DFT results

homogeneous gas-phase protolytic reaction between TaCl5 and PH3 producing Ta(PH2)Cl4 and HCl; ωB97X-D3(BJ); newly formed Ta–P bond distance in product 1 2.47 Å; Ta–P Mayer bond order in the first product (new bond) 1.18; Ta Hirshfeld charge (first product) 0.54 e; H-Cl distance (new bond, second product) 1.28 Å; H–Cl Mayer bond order in the second product (new bond) 0.99